PBE gives ScCoNiSi3 (space group I4/mmm) a calculated band gap on the k-point mesh, which may exceed the true gap (0 if below 0.1 eV) of 0.00 eV.

PET-OMat-S (machine-learned potential) gives GeSi4C5 (space group I-4m2) a bulk modulus B0 of 199 GPa.

PBE predicts that half-Heusler HfPdSn has a me* of 0.50 mₑ.

r2SCAN gives ZrTi3O8 (space group C222) a me* of 0.74 mₑ.

PBE gives Pb4Al2TaNbO12 (space group I4/mmm, #139) (fixed Ba4Al2TaNbO12 cell) a shear modulus (VRH average) of 83.96 GPa, a polycrystalline Young's modulus (Hill) of 209.4 GPa, an elastic constant C11 of 271.3 GPa, an elastic constant C12 of 76.55 GPa, an elastic constant C13 of 91.22 GPa and an elastic constant C33 of 192.9 GPa.

r2SCAN gives In3GaP4 (space group Cm, #8) (under uniaxial strain of -0.5% in the [001] direction) a unit cell dimension a of 15.17 Å, a cell parameter along the b axis of 4.091 Å, a c-axis length of 7.044 Å, a crystal density of 4.607 g cm⁻³, a mean nearest-neighbour (NN) spacing of 2.458 Å and a minimum first-shell distance around In of 2.507 Å.

rSCAN gives Cd7S6Se (space group R3m, #160) (remark: doubtful: it includes the strain energy of another functional's geometry) a formation energy of -0.78 eV/atom.

r2SCAN gives SnSi2Ge3 (space group Imm2, #44) ((001)-plane biaxial strain: -2.4%) a calculated electronic band gap of 0.33 eV.

LDA (VWN) gives O1-nickel dioxide (+1.5% biaxial strain in (0001), no Poisson relaxation) a calculated electronic band gap of 0.63 eV.

PBE+D3(BJ) predicts that lutetium oxyiodide (space group P4/nmm, #129) (remark: without LO-TO splitting) has an ω_max(Γ) of 543 cm^-1.

PET-MAD-S 1.6+D3(BJ) (machine-learned potential) predicts that PbZnSnSe4 (space group I-4) (remark: without LO-TO splitting) has an ω_max(Γ) of 228 cm^-1.

PBEsol+D3(BJ) predicts that AlB3As4 (space group Imm2, #44) (remark: doubtful) has a density of states N(E) averaged over approximately EF ± 0.2 eV of 0.062 states/eV per atom.